First-principles data

hydroxylated α-quartz SiO2(0001) (9.7 geminal OH/nm²), C atom (in C12H31N4W; bonded to 3 H and N; C-N 1.45 Å; one of 2 alike) of reacted W(NtBu)2(NMe2)2 (turned into C12H31N4W (with H from the slab, on O)), coverage 0.70 per nm² by PBEsol ΔSCF on r2SCAN+rVV10 geometries (remark: not checked against measurements; other products may be lower) => core-level C 1s binding-energy shift (relative to C bonded to 3 H and N in gaseous W(NtBu)2(NMe2)2) -0.32 eV